When hexagonal V₂WMoS₈ (vanadium tungsten molybdenum sulfide) in #187 is calculated with rev-vdW-DF2, the formation enthalpy is -1.02 eV per atom.

We ran DFT-LDA on cubic Zn₂HfO₄ (zinc hafnium oxide) in #227 and found that its theoretical smallest valence-to-conduction band gap at the same k-point is 2.417 eV.

We ran DFT (r2SCAN) on trigonal CdPbSSe in #156 (+0.5% [112̄0] uniaxial strain) and found that its cell parameter a is 4.062 Å, its unit-cell parameter c is 6.990 Å, its ρ_calc is 7.134 g/cm³, its average nearest-neighbor distance ⟨dNN⟩ is 2.849 Å, its shortest S–neighbor distance in the first coordination shell is 2.742 Å and its d_max from S to its first coordination shell is 3.058 Å.

When monoclinic MoWSSe₃ in #8 (biaxial ε∥ = -0.8%, (100) plane) is calculated with PBE+D3(BJ), the direction-averaged hole mass mh (harmonic mean) is 0.905 m_0, the E(ε) − E(0) is 1.896 meV atom⁻¹ and the average in-plane stress (σxx + σyy)/2 (tensile > 0) is -1.993 GPa.

When FeSi-type CoSi (biaxial ε∥ = -1.5%, (001) plane) is calculated with DFT (PBE), the E(ε) − E(0) is 6.463 meV atom⁻¹ and the average in-plane stress (σxx + σyy)/2 (tensile > 0) is -6.404 GPa.

We ran DFT (PBEsol) on trigonal In₂GaSb₃ (indium gallium antimonide) in #164 and found that its electronic DOS in a window of about ±0.2 eV centered on the Fermi energy is 0.585 states/eV per atom.

When monoclinic Y₂TaNbO₈ (yttrium tantalum niobium oxide) in #5 is calculated with DFT (r2SCAN), the V/N is 12.3 A^3/atom.

When a two-dimensional crystal of TaMoS₄ (tantalum molybdenum sulfide) (-0.5% in-plane uniaxial strain perpendicular to the shortest lattice vector) is calculated with DFT (PBEsol), the cell parameter a is 3.237 Å, the b-axis lattice constant is 5.579 Å, the average nearest-neighbor distance ⟨dNN⟩ is 2.412 Å, the vertical distance between the top and bottom atoms is 3.116 Å, the shortest S–neighbor distance in the first coordination shell is 2.406 Å and the d_max from S to its first coordination shell is 2.446 Å.